PbSn2Se3 (space group P21/m) / GGA-PBEsol / volume per atom 26.9 Å³ per atom
Se3Ti2 (space group P21/m) / GGA-PBEsol / volume per atom 19.5 Å³ per atom
C4Cl6Ge2O4Ru (space group P21/c) / r2SCAN+D3(BJ) (remark: doubtful) / electron effective mass m* 4.50 m_e
BSe4Y5 (space group I4/m) / MACE-MPA-0 (machine-learned potential) / bulk modulus B 73 GPa
Ge4Ir5RuTa2 (space group I4/mmm), ε_biax = +1.6% in the (001) plane / r²SCAN (remark: doubtful) / E_strained − E_unstrained 10.33 meV per atom
Li3Pd8Pt (space group R-3m) / GGA-PBEsol / bulk modulus B 125 GPa
Co3Ni2RuSi4 (space group Fmm2) / r²SCAN / enthalpy of formation -0.35 eV/atom
C5H5NTe3 (space group P-1) / rVV10 / enthalpy of formation 0.28 eV/atom
CaCoAuSi2 (space group I-4m2) / SevenNet-0 (machine-learned potential) / bulk modulus B 97 GPa
ordered Hf0.5Ti0.5Zr2Si2 (space group P4/m) / HSE03 / calculated band gap 0.00 eV
Cu3Mg2O6Sb (space group R-3c), ε_biax = -0.8% in the (10-10) plane / MACE-MPA-0+D3(BJ) (machine-learned potential) / E_strained − E_unstrained 1.375 meV per atom / mean in-plane stress σ∥ (positive = tensile) -2.327 GPa
BrI (space group Cmcm), starting from the Cmcm structure / DD-RSH-CAM / calculated band gap 1.82 eV
ordered HfCo2Mg0.5Zn0.5 (space group Amm2) / HISS / mean density of states in a window of roughly ±0.2 eV centred on EF 0.046 states/eV per atom
HfNi2Al5 (space group I4/mmm) / LDA (VWN) / mean density of states in a window of roughly ±0.2 eV centred on EF 0.302 states/eV per atom
SrLa2SnO6 (space group R3), -1% biaxial strain in the (0001) plane / r²SCAN / volume per atom 15.7 Å³ per atom
BaHg3Mg2O6 (space group C2/m) / GGA-PBEsol (remark: doubtful) / electron effective mass m* 0.43 m_e